According to SOGGA11, cubic Au1 P1 Sr2 (space group #225) (remark: doubtful) has a mean clamped-ion dielectric constant of 19.18 and an isotropically averaged refractive index n(λ → ∞) of 4.379.
According to AK13, monoclinic Cd2 Mg4 O1 S1 Te4 (space group #5) has a mean clamped-ion dielectric constant of 4.785 and an isotropically averaged refractive index n(λ → ∞) of 2.188.
At the r2SCAN+D3(BJ)-ATM level, cubic Ag3 Na1 Se4 Zr1 (space group #215) (+2% equibiaxial strain in (111), other strain components zero) shows a mean clamped-ion dielectric constant of 5.071 and an isotropically averaged refractive index n(λ → ∞) of 2.252.
According to r2SCAN meta-GGA, Ga2O3 (space group Pnma) (remark: doubtful: the cells may differ in a second way, such as a distortion that only some of them made, so their differences needn't come from the stated change) has a mean clamped-ion dielectric constant of 3.550. Measurements on Ga2O3 (C2/m) find an electronic permittivity of 3.7 (from n squared).
According to r2SCAN meta-GGA, CsBrF2 (space group Pnnm) (at 4 GPa) has a mean clamped-ion dielectric constant of 2.696 and an isotropically averaged refractive index n(λ → ∞) of 1.642.
According to DFT (PBEsol), monoclinic Al2 S1 Se1 Te1 (space group #9) has a mean clamped-ion dielectric constant of 6.443 and an isotropically averaged refractive index n(λ → ∞) of 2.538.
At the r2SCAN+D4 level, SrZnCdF6 (space group P312) (-1% biaxial strain in the (0001) plane) shows a mean clamped-ion dielectric constant of 2.204, an isotropically averaged refractive index n(λ → ∞) of 1.484 and an optical anisotropy Δn (ne − no) of -0.033.
According to DFT (PBEsol), MgZn4S3Te2 (space group Imm2) (-2% uniaxial strain along [100]) (remark: doubtful) has a mean clamped-ion dielectric constant of 6.857 and an isotropically averaged refractive index n(λ → ∞) of 2.619.